Simulation summary

out-diffusion of oxygen at the (10-11) face of ruthenium, 4.5 oxygen adatoms per square nanometer (3 per cell), all left on the surface but the most weakly bound, which reaches its best buried site no deeper than 2.15 Å from its best site 2.15 to 4.3 Å down; rev-vdW-DF2 + harmonic transition-state theory (remark: not checked against measurements); log10 of the rate coefficient in 1/s at 200 °C: -2.3; log10 of the rate coefficient in 1/s at 300 °C: 0.4; log10 of the rate coefficient in 1/s at 400 °C: 2.3